First-principles data

r2SCAN+rVV10 predicts that the reaction OH* + AcOH → OAc* + H2O (surface group's replacement) on hydroxyl-covered β-Ga<sub>2</sub>O<sub>3</sub>(010) surface bearing 5.8 terminal and 5.8 bridging OH groups nm⁻² (1.37 nm² simulation cell) has a Bader charge of the reacting Ga atom at the transition state of 2.05 e and a Bader charge of the reacting H atom at the transition state of 0.65 e.